P on the Si site at the (112)[11̄0] symmetric tilt grain boundary in C11b MoSi₂, one solute atom per 0.82 nm² | r2SCAN (remark: not checked against measurements; the solute relaxes over 1 Å off that site) | segregation energy from a substitutional site in bulk MoSi2 (negative if bound) (most stable site) -0.78 eV